crystal; case; method; net magnetic moment μ [μB per atom]
MnBiO₄; slab cut parallel to the (110) plane, around 8 Å in thickness, indices relative to the ordered structure's axes, outermost O exchanged for Se; PBEsol; 0.56